- Au5InTe (P4/mmm): DFT-r2SCAN N(EF) 0.34 per eV per atom
- Rb2KGdI6 (C2): r2SCAN+rVV10 average Bader volume of Rb 30.2 Å^3, average Bader volume of K 23.1 Å^3, average Bader volume of Gd 18.5 Å^3, average Bader volume of I 57.7 Å^3
- GeTaF7 (P21): r2SCAN+rVV10 shifted to the HSE06 gap direct optical absorption onset E_onset at 1 μm⁻¹ 5.88 eV, calculated absorption onset energy minus bandgap 0.11 eV, direct optical absorption onset E_onset at 10 μm⁻¹ 5.94 eV, direct absorption coefficient at 589 nm 0.00 per μm, limiting efficiency of a 0.5-micrometre-thick solar cell based on the direct absorption spectrum 0.0 %
- K2Ca2AsP (P4mm): r2SCAN+rVV10 conduction-band effective mass parallel to the ab plane 0.27 m_e, electron effective mass along c 0.44 m_e
- Sr2CrBr6 (P21/c): r2SCAN+U+rVV10 chromium site moment 3.55 μ_B
- TiVWMn (F-43m): DFT-r2SCAN PDOS(EF) of titanium 3d orbitals per eV per atom of Ti 0.67, PDOS(EF) of vanadium 3d orbitals per eV per atom of V 0.71, PDOS(EF) of tungsten 5d orbitals per eV per atom of W 0.32, PDOS(EF) of manganese 3d orbitals per eV per atom of Mn 0.55
- Sr2NiOsO6 (R-3): r2SCAN+U nickel site moment 1.74 μ_B, osmium site moment 0.92 μ_B, oxygen site moment 0.11 μ_B
- TaNiTe5 (Cmcm): r2SCAN+rVV10 average Bader volume of Ni 12.4 Å^3, average Bader volume of Ta 14.7 Å^3, average Bader volume of Te 31.9 Å^3
- MgZn4 (Cmcm): DFT-r2SCAN bulk modulus 71 GPa
- Ni2CoSe4 (C2/m): DFT-r2SCAN avg. Bader charge (Ni) 0.55 e, avg. Bader charge (Co) 0.58 e, avg. Bader charge (Se) -0.42 e
- Ta3FeRu4 (Pmmm): DFT-r2SCAN PDOS(EF) of tantalum 5d orbitals per eV per atom of Ta 0.36, PDOS(EF) of iron 3d orbitals per eV per atom of Fe 0.67, PDOS(EF) of ruthenium 4d orbitals per eV per atom of Ru 0.39
- C36H24N6O8S4Zn2 (P-1): r2SCAN+rVV10 shifted to the HSE06 gap long-wavelength refractive index 1.82, electronic part of the relative permittivity (εel) 3.30, n(589 nm) 1.88, zero-frequency electronic birefringence Δn(0) 0.229, birefringence Δn at 589 nm 0.255, νd 18
- CsMn(CN)3 (Fm-3m): DFT-r2SCAN imaginary part of the dielectric constant due to interband transitions at 3 eV 0.05, imaginary part of the dielectric constant due to interband transitions at 5 eV 5.1
- C16H24AgKN4O12 (I4/m): r2SCAN+rVV10 NN O–H separation 0.98 angstrom, NN C–H separation 1.09 angstrom, NN C–O separation 1.23 angstrom, NN C–N separation 1.36 angstrom, NN Ag–N separation 2.00 angstrom, NN K–O separation 2.97 angstrom
- Cu8AuSe6 (R-3): DFT-r2SCAN R at λ = 450 nm 38 %, R at λ = 550 nm 32 %, R at λ = 633 nm 33 %, R at λ = 650 nm 33 %
- ZrTiIr2Sb2 (Pm): DFT-r2SCAN C11 266 GPa, C12 111 GPa, C13 121 GPa, C22 267 GPa, C23 120 GPa, C33 258 GPa
- Li3Mg2TaO6 (C2/m): DFT-r2SCAN electron effective mass along the b axis 1.2 m_e, electron effective mass at 4° from [101] 1.3 m_e, electron effective mass at 4° from [10−1] 3.7 m_e
- sodium hexafluorostannate(IV) (P42/mnm): DFT-r2SCAN ratio of bulk to shear moduli (K/G) 2.32, speed of longitudinal sound waves 4.23 km s⁻¹, vt 2.21 km s⁻¹, mean sound velocity vm 2.48 km s⁻¹, θ_Debye 304 K, minimum lattice contribution to the thermal conductivity 0.82 W/(m·K)
- Ca2AgTaO6 (P21/m): DFT-HSE06 calculated band gap 1.7 eV
- Y5BiSb4 (R-3m): r2SCAN+rVV10 (remark: metallic, and in good metals electrons carry most of the heat) ratio of bulk to shear moduli (K/G) 1.61, speed of longitudinal sound waves 4.31 km s⁻¹, vt 2.51 km s⁻¹, mean sound velocity vm 2.79 km s⁻¹, θ_Debye 267 K, minimum lattice contribution to the thermal conductivity 0.54 W/(m·K)
- NaMoF6 (C2/m): r2SCAN+U hole effective mass along the a axis 28 m_e
- Pt4GaSi3 (Pm): DFT-r2SCAN platinum 5d occupation number per atom 8.9, occupied Pt 5d band center relative to the Fermi level -4.70 eV, gallium 4s occupation number per atom 1.2, occupied Ga 4s band center relative to the Fermi level -7.49 eV, gallium 4p occupation number per atom 2.2, occupied Ga 4p band center relative to the Fermi level -4.65 eV
- elemental selenium (C2221): r2SCAN+rVV10 Vzz(Se) -54.8 ×10²¹ V/m², Se quadrupolar asymmetry parameter ηQ 0.43
- Sr2IrAuN (P4/mmm): DFT-r2SCAN abs. cross section per particle volume (small sphere in water, 400–700 nm) 25 μm²/μm³, abs. cross section per particle volume (small sphere in water, 700–1350 nm) 8.3 μm²/μm³